Calculated properties

RbLi₃Ga₄H₄ (space group #6); DFT-r2SCAN; theoretical band gap 0.4 eV
cadmium fluoride (CdF₂) (space group #62); DFT-HSE06; theoretical band gap 4.8 eV; vs measured: CdF2 (Fm-3m): band gap 8.0 eV (approximate)
PbGeSeO₆ (space group #149), [0001] axis strained by +1.5%, remaining dimensions unchanged; N12; theoretical band gap 1.9 eV
Ta₂SiC (space group #194), in the unit cell of Zr₂SiC; vdW-DF3-opt1; theoretical band gap 0.0 eV
TiMoCN (space group #160), under 6 GPa pressure; DFT (LDA); theoretical band gap 0.0 eV
GdPd₂In₃ (space group #191); PBEsol+SOC; theoretical band gap 0.0 eV
Ga₇P₂As₃Sb₂ (space group #8), under 2 GPa pressure; r²SCAN-L; theoretical band gap 0.5 eV
ScBiGa₂O₆ (space group #147), in the unit cell of YScGa₂O₆; DD-RSH-CAM; theoretical band gap 4.6 eV
Hf₂RePt (space group #123); DFT-HSE06; theoretical band gap 0.0 eV
K₃SeF (space group #221), in the unit cell of K₃TeF; HSE06@PBE; theoretical band gap 2.9 eV
Ti₄AgAl₅ (space group #123); HSEsol; theoretical band gap 0.0 eV
BeSe (space group P63/mmc), at 6 GPa; HISS; theoretical band gap 1.3 eV; vs measured: BeSe (F-43m) at ambient pressure: band gap 4.0 eV
MgPdNiIn (space group #216); DFT-r2SCAN; theoretical band gap 0.0 eV
Cr₅B₃ (space group #140), under biaxial strain of +0.75% in the (001) plane; DFT-HSE06; theoretical band gap 0.0 eV; vs measured: unstrained Cr5B3 (I4/mcm): band gap 0 eV (metallic, no gap)
WMo₂TaO₈ (space group #10), strained +3.38% in shear between [100] and [001]; DFT-HSE06; theoretical band gap 0.0 eV
PbSnBi₂ (space group #225); DFT-HSE06; theoretical band gap 0.0 eV
AuSbTe (space group #12); DFT-r2SCAN; theoretical band gap 0.0 eV
Cs₂PdF₃Br (space group #38), under biaxial strain of -2.25% in the (001) plane, other dimensions fixed; HSE12s; theoretical band gap 3.7 eV
YAgSi (space group #194); OFR2; theoretical band gap 0.0 eV
Ag₂SbScSe₄ (space group #40); B1WC; theoretical band gap 0.8 eV
Hf₂Si₅C₄Ge₃ (space group #160), under 1 GPa pressure; vdW-DF2; theoretical band gap 0.0 eV
ordered Mg₀.₅Cd₀.₅Ag (space group #123); DFT-HSE06; theoretical band gap 0.0 eV
Zr₃Co₃Zn₂Hg (space group #38), under biaxial strain of -4.5% in the (001) plane, other dimensions fixed; DFT-HSE06; theoretical band gap 0.0 eV
K₃Na₆SbAs₂O₁₂ (space group #23), in the unit cell of Rb₃Na₆SbAs₂O₁₂; TASK; theoretical band gap 5.0 eV
FeCu₂Al₄ (space group #166); OFR2; theoretical band gap 0.0 eV
CoRuAl (space group #156); DFT-HSE06; theoretical band gap 0.0 eV
Al5Sb3Se3 (space group Pmm2), +1.6% uniaxial strain along [010]; r²SCAN+D4; theoretical band gap 1.2 eV
C₂₈H₁₆N₂ (space group #15), strained +3.6% in shear between [010] and [001]; r²SCAN+D3(BJ)-ATM; theoretical band gap 1.6 eV
Pd₈HgGe₂ (space group #12); DFT-HSE06; theoretical band gap 0.0 eV
C₆H₁₀O₆ (space group #5), under 2 GPa pressure; HSE06+D3; theoretical band gap 6.0 eV
In₃GaP₃Sb (space group #8), +3% uniaxial strain parallel to [010]; PBEsol+D3; theoretical band gap 0.0 eV
SrTiSb2O8 (space group C2/c); DFT-HSE06; theoretical band gap 3.9 eV